ZrO2 (space group Pca21), interstitial Ni
functional: r²SCAN with HSE06 band edges
remark: a lower state may be missing; such peaks were too low in GaN
luminescence band maximum for radiative capture of an electron by the defect with charge +2: 1.33 eV

amorphous Al2O3 with 7.2 OH per nm², PCl3 adsorbed, 1.11 nm² cell
functional: transition-state theory on r²SCAN+rVV10
remark: not checked against measurements; includes a surface proton's move; one patch of a glass that a learned potential made; the slab has a lower form
Arrhenius activation energy for molecular desorption (250 °C): 0.66 eV
lg(A/s⁻¹) for desorption of the undissociated molecule, T = 250 °C: 16.9
common logarithm of k_des in s⁻¹ for the molecularly adsorbed species leaving intact at 150 °C: 9.0
common logarithm of k_des in s⁻¹ for the molecularly adsorbed species leaving intact at 250 °C: 10.5
common logarithm of k_des in s⁻¹ for the molecularly adsorbed species leaving intact at 350 °C: 11.5
common logarithm of k_des in s⁻¹ for the molecularly adsorbed species leaving intact at 450 °C: 12.2